First-principles data

Pt6InAl (space group P4/mmm) / PBEsol / bulk modulus B0: 240 GPa
rhombohedral indium monoantimonide (space group #166) / PET-MAD-S 1.6 (machine-learned potential) / bulk modulus B0: 51 GPa [experimental value: InSb (zincblende, F-43m): bulk modulus 47 GPa]
HfCuGa2 (space group Cmcm) / r2SCAN / bulk modulus B0: 130 GPa
CO2 (space group Cmce) / optB88-vdW / bulk modulus B0: 12 GPa [experimental value: CO2 (I, Pa-3): bulk modulus 6 GPa (high-pressure phase, zero-pressure value)]
tetragonal V5MoC4 (space group #83) / PBEsol / bulk modulus B0: 313 GPa
tetragonal La2Rh4FeBi3 (space group #115) / PET-OMat-S (machine-learned potential) (remark: not the ground state) / bulk modulus B0: 102 GPa
orthorhombic NbCr3C4 (space group #42) / PET-OMat-S (machine-learned potential) / bulk modulus B0: 328 GPa
NbIr2Co (space group Ama2), on the lattice of WIr2Co / r2SCAN / bulk modulus B0: 354 GPa